Simulation summary

Formula; Symmetry; Theory; Remark; Highest-frequency Γ mode without LO–TO splitting [cm-1]
cubic TaMnCoAl; F-43m; DFT-r2SCAN; without LO-TO splitting; 343